clean RuAl(110) surface, Ru atom (in C12H13Ru; bonded to 7 C, and to 2 Al and Ru of the surface) of reacted (benzene)(1,3-cyclohexadiene)ruthenium (split into C12H13Ru (on Al and Ru) and H (on Ru)), coverage 1.00 × 10¹⁴ cm⁻² | PBEsol ΔSCF on r²SCAN+rVV10 geometries (remark: its lab check passed, but had no case like this; other products may be lower; less sure for a transition metal in a compound) | core-level Ru 3d5/2 binding-energy shift (relative to the substrate's own line) 1.10 eV